Calculated properties

InGaZnO4 (space group #10), point defect Sb_Ga, Ga and Zn ordered in rows, charge +1, spin 1/2, about Cs symmetry, nucleus: O with 1 Sb at 2.02 Å and 3 In at 2.25 to 2.27 Å, 2.02 Å from the atom with the most spin / PBEsol on HSE06 geometries (remark: this charge is never the stable one) / ¹⁷O hyperfine coupling (Axx + Ayy + Azz)/3: -74.1 MHz / A_dip(¹⁷O) (A∥ = A_iso + 2A_dip): -12.7 MHz / e²qQ/h for ¹⁷O: -3.60 MHz / net spin within the atom's Voronoi cell: 0.086 electrons
cyclo[CCHCHCHCH] adsorbed on Rh(111) precovered with 4.0 CO per nm², 1.01 nm² cell / r²SCAN+rVV10//rev-vdW-DF2 (remark: the same calculation in rev-vdW-DF2 missed its lab check on clean surfaces; the slab's lower magnetic state isn't used) / E_f (vs. CH4(g), H2(g)): 5.13 eV / adsorption energy penalty vs. the clean surface (positive = weaker binding): -0.18 eV
loss of F⁻ from SiHFBr on gas-phase electron attachment to leave neutral SiHBr / CCSD(T)//ωB97X-D3(BJ) (remark: not checked against measurements) / 0 K thermochemical limit for the reaction: 1.71 eV
a single Mo adatom on W(110) with Bi in a quarter of its top layer / RPBE (remark: the same calculation in r2SCAN+rVV10 missed its lab check on metal adatoms; the adatom is metastable, as it's lower once it enters or rearranges the surface; the added element's arrangement is assumed) / atomic adsorption energy with respect to the isolated atom (negative means binding): -3.942 eV
the asymmetric 61° grain boundary (2 4 -3)/(-1 -5 3) in C54 TiSi2, with a the shortest axis and c the longest / DFT-r2SCAN / largest interstitial void radius (void center to nearest nucleus): 2.18 angstrom
O at the Σ19 (116)[1-10] symmetric tilt grain boundary in bcc Mo, one solute atom per 0.61 nm² / RPBE (remark: only its sign in r2SCAN was checked against measurements) / effect of solute on work of separation, per solute atom, Rice-Wang (positive = cohesion-enhancing, negative = embrittling), without solute rearrangement to other surface sites: -1.30 eV
O adatom on clean rutile TiO2(110), coverage 0.87 per nm² / r²SCAN+rVV10 / shortest O(adsorbate)-Ti(surface) bond length: 2.10 angstrom / shortest O(ads)–O(surf) bond: 1.46 angstrom
single interstitial Rb atom in a-InGaZnO4, charge +1, mean over cells / DFT-r2SCAN (remark: a learned potential made the glass) / q_Bader(Rb) at the starting point of migration: 0.83 e / total spin magnetic moment at the initial NEB endpoint: 0 μB / shortest interatomic distance to Rb in the initial state of migration: 2.58 angstrom / deformation energy of the glass, initial site of the hop: 1.09 eV
amorphous Al2O3 with no terminating surface groups, reaction SiMe3(NMe2) → SiC4H12N* + CH3* (SiMe3(NMe2) = (dimethylamino)trimethylsilane), 1.11 nm² cell / r²SCAN+rVV10 (remark: one patch of a glass that a learned potential made) / dTS(Si–O) of the bond formed in the reaction: 1.93 angstrom / dTS(Si–C) of the bond cleaved in the reaction: 1.98 angstrom / lower bound on the saddle-point imaginary frequency: 122 1/cm
SiCl3N(CH3)2 adsorbed on Si-terminated NiSi2(111) / detailed balance with unit sticking on optB88-vdW//rev-vdW-DF2 (remark: the same calculation in rev-vdW-DF2 missed its lab check on binding energies) / log10 k_des (s⁻¹) at 200 °C: 10.2 / log10 k_des (s⁻¹) at 300 °C: 11.4 / log10 k_des (s⁻¹) at 400 °C: 12.2
OH-terminated amorphous HfO2 (6.7 OH nm⁻²), reaction [I]* + HfCp(NMe2)3 → NMe2* + [I]Hf(C5H5)(NMe2)2 (HfCp(NMe2)3 = (cyclopentadienyl)tris(dimethylamido)hafnium) at a full inhibitor layer of iodoethane (bound by EtI → C2H5* + I*; 1.7 per nm²), less one molecule per cell,, 1.19 nm² cell / HSE06-D3(BJ)//r²SCAN+rVV10 (remark: not checked against measurements; one patch of a glass that a learned potential made; other bonds change too) / net reaction energy with reactants and products at infinite separation: -0.54 eV
polar o-ZrO2 with 3.12% of the cations replaced by Mg and 1.56% of the O sites left vacant as compensation, stress-free, one quasi-random Zr31MgO63 cell / DFT-PBEsol (remark: not checked against measurements) / average high-frequency dielectric constant ε∞: 5.43
gaseous ZnH(NEtMe)⁻, doublet, anion of: (ethylmethylamido)hydridozinc / ωB97X-D3(BJ) (remark: the ion is at best metastable) / Hirshfeld atomic charge of Zn: -0.14 e / Hirshfeld charge of the monatomic H ligand on the Zn center: -0.25 e / sum of Hirshfeld atomic charges over the ethylmethylamido ligand: -0.61 e / Hirshfeld ρs(Zn): 0.76 / spin population (Hirshfeld) of the terminal hydrogen attached to the central zinc: 0.08 / spin population on the NMeEt fragment from Hirshfeld analysis: 0.16
an O vacancy with added 2 H near the interface of orthorhombic Hf0.5Zr0.5O2(100) on amorphous SiO2, 0.3 Å into the orthorhombic Hf0.5Zr0.5O2 from interface 1 / DFT-HSE06 (remark: one site in one model) / total spin magnetisation in charge state -1: 1 μB / largest local magnetic moment by Hirshfeld analysis, on Zr, charge state -1: 0.49 μB
manganese incorporated on the aluminum sublattice at the Σ5 (310) symmetric tilt grain boundary about [001] in CsCl-type NiAl, 3.86 solute atoms per nm² / PBEsol + Landauer transport (remark: the same calculation in r2SCAN missed its lab check on pure metals' clean boundaries; what a magnetic solute adds depends strongly on the functional; may not be converged) / RA_↑: 1.14 fΩ m² / RA_↓: 1.55 fΩ m²
5-layer stack of MoS2 in AbA CaC AbA BcB CbC stacking, sites lettered from the bottom, anions in capitals / DFT (LDA) (remark: not checked against measurements) / interlayer spacing between layers 1 and 2 from the bottom (nearest atomic planes): 2.895 angstrom / interlayer spacing between layers 2 and 3 from the bottom (nearest atomic planes): 2.898 angstrom / interlayer spacing between layers 3 and 4 from the bottom (nearest atomic planes): 2.897 angstrom / interlayer spacing between layers 4 and 5 from the bottom (nearest atomic planes): 2.924 angstrom
a-Si3N4 (4.3 NH2/nm², 4.3 NH/nm²) vs. a-SiO2 (4.1 OH/nm²), initial uptake of (1,3-cyclohexadiene)(p-cymene)ruthenium with no inhibitor, precursor at 10 Pa / transition-state theory on HSE06-D3(BJ)//r²SCAN+rVV10 (no better than guessing on published processes) (remark: r2SCAN+rVV10 missed its lab check on sticking probabilities; first steps on ideal surfaces, not a film's selectivity; one patch of a glass that a learned potential made; the limits are for a further step that takes 1 s or no time; the slab has a lower form; this approach missed its lab check on selectivity; uptake on Si3N4 may be too low; uptake on SiO2 may be too low) / lower bound of log10 of the Si3N4-to-SiO2 uptake-rate ratio at 150 °C: -15.8 / lower bound of log10 of the Si3N4-to-SiO2 uptake-rate ratio at 250 °C: -15.1 / lower bound of log10 of the Si3N4-to-SiO2 uptake-rate ratio at 350 °C: -14.6 / log10 of the Si3N4/SiO2 uptake rate ratio, upper limit, at 150 °C: -4.1 / log10 of the Si3N4/SiO2 uptake rate ratio, upper limit, at 250 °C: -0.4 / log10 of the Si3N4/SiO2 uptake rate ratio, upper limit, at 350 °C: 2.2
isolated neutral Cu–Sb diatomic system, lowest electronic state found, relative to the separate atoms / scalar-relativistic MP2 (remark: not checked against measurements) / interatomic potential energy U(r) at r = 2.2 Å: -1.632 eV
gaseous P(NH2), name: amidophosphorus / ωB97M-V without VV10//ωB97X-D3(BJ) (remark: a ground state's spin is unsure) / dipole moment μ: 1.98 D
RhGa3 (space group P42/mnm), r2SCAN structure / DFT-r2SCAN / G/A (ballistic) across (001): 0.160 ×10¹⁵ S/m² / G/A (ballistic) across (100): 0.105 ×10¹⁵ S/m² / G/A (ballistic) across (110): 0.105 ×10¹⁵ S/m² / G/A (ballistic) across (101): 0.135 ×10¹⁵ S/m² / G/A (ballistic) across (111): 0.128 ×10¹⁵ S/m²
adsorbate layer of CH on Si-terminated RhSi(011) with the MnP structure (axes c > a > b), 1.58 nm² cell / rev-vdW-DF2 (remark: not checked against measurements; the surface itself rearranges) / average formation energy per adsorbate with respect to CH4 and H2 gases, 12.0 adsorbates/nm²: 2.08 eV / average formation energy per adsorbate with respect to CH4 and H2 gases, 12.6 adsorbates/nm²: 2.18 eV
O vacancy near the amorphous HfO2/amorphous In3GaZn2O8 interface, 0.7 Å into the amorphous In3GaZn2O8 from interface 2, at a site bonded to 1 Hf + 3 In / DFT-HSE06 (remark: one site in one model) / total spin magnetisation in charge state 0: 0.00 μB / shortest In···In separation across the vacancy, charge state 0: 3.29 angstrom
Al(CH3)2F* → Al(CH3)2* + F* on Al/Ir-terminated IrAl(110) / r²SCAN+rVV10//rev-vdW-DF2 (remark: this method puts whole depositions too far uphill) / reaction energy for separately adsorbed reactants and products: 1.15 eV
Σ21 (111) twist grain boundary in fcc Al / DFT-r2SCAN / largest interstitial void radius, measured to the nearest nucleus: 2.01 angstrom